Computed values

| compound | case | method | remark | log10 of the equilibrium fractional coverage by the intact molecule, ignoring reactions (400 °C) |
|---|---|---|---|---|
| amorphous SiO2 surface with an OH density of 4.1 nm⁻² | MoO2Cl2 adsorbed on a full inhibitor layer of dichlorodimethylsilane (bound by SiMe2Cl2 + H* → SiC2H6Cl* + HCl; 2.8 per nm²), 1.45 nm² cell, gas at 10 Pa | transition-state theory on rev-vdW-DF2//r²SCAN+rVV10 | not checked against measurements; one patch of a glass that a learned potential made; the slab has a lower form; with estimated vibrations | -10.6 |